TiZr2Se3S3 in P1, no. 1 / rVV10 / polycrystalline shear modulus in the Voigt-Reuss-Hill approximation 23.15 GPa / Hill Young's modulus EH 57.56 GPa / Poisson's ratio (Voigt–Reuss–Hill average) 0.243
Ga7As6Sb in I-4m2, no. 119 / PET-MAD-S 1.6+D3(BJ) (machine-learned potential) / polycrystalline shear modulus in the Voigt-Reuss-Hill approximation 39.59 GPa / Hill Young's modulus EH 98.22 GPa / second-order elastic constant C11 122.5 GPa / second-order elastic constant C12 21.78 GPa / second-order elastic constant C13 44.93 GPa / second-order elastic constant C33 99.40 GPa
Ag2HgGeS3Te in Cm, no. 8 / SevenNet-0 (machine-learned potential) / polycrystalline shear modulus in the Voigt-Reuss-Hill approximation 8.88 GPa / Hill Young's modulus EH 24.79 GPa / Poisson's ratio (Voigt–Reuss–Hill average) 0.396 / longitudinal sound speed in the polycrystalline material 3.013 km/s / aggregate shear-wave velocity VS 1.250 km/s / elastic-constant Debye temperature TD 142.1 K
CaZnO2 in P4/mmm, no. 123 / MACE-MPA-0 (machine-learned potential) / polycrystalline shear modulus in the Voigt-Reuss-Hill approximation 54.80 GPa / Hill Young's modulus EH 141.9 GPa / second-order elastic constant C11 249.1 GPa / second-order elastic constant C12 175.7 GPa / second-order elastic constant C13 14.86 GPa / second-order elastic constant C33 190.9 GPa
Pd2AuAl in P4/mmm, no. 123 / PET-OMAD-S (machine-learned potential) / polycrystalline shear modulus in the Voigt-Reuss-Hill approximation 46.65 GPa / Hill Young's modulus EH 128.1 GPa / second-order elastic constant C11 220.2 GPa / second-order elastic constant C12 130.0 GPa / second-order elastic constant C13 154.7 GPa / second-order elastic constant C33 195.1 GPa
ordered MgGe2Te0.5SSe1.5 in Cm, no. 8 / PET-OMAD-S (machine-learned potential) / polycrystalline shear modulus in the Voigt-Reuss-Hill approximation 23.90 GPa / Hill Young's modulus EH 62.88 GPa / Γ-point frequency of the computational cell's topmost phonon branch 271.6 cm⁻¹ / Poisson's ratio (Voigt–Reuss–Hill average) 0.315 / longitudinal sound speed in the polycrystalline material 4.216 km/s / aggregate shear-wave velocity VS 2.189 km/s
Ga2AlP2As in Cm, no. 8 / PET-OMAD-S (machine-learned potential) / polycrystalline shear modulus in the Voigt-Reuss-Hill approximation 41.56 GPa / Hill Young's modulus EH 105.1 GPa / Poisson's ratio (Voigt–Reuss–Hill average) 0.264 / hardness (Vickers, empirical estimate) 6.276 GPa / longitudinal sound speed in the polycrystalline material 5.698 km/s / aggregate shear-wave velocity VS 3.228 km/s
ScPtNiZn in I-4m2, no. 119 / MACE-MPA-0 (machine-learned potential) / polycrystalline shear modulus in the Voigt-Reuss-Hill approximation 47.70 GPa / Hill Young's modulus EH 129.0 GPa / second-order elastic constant C11 181.5 GPa / second-order elastic constant C12 109.2 GPa / second-order elastic constant C13 136.2 GPa / second-order elastic constant C33 194.3 GPa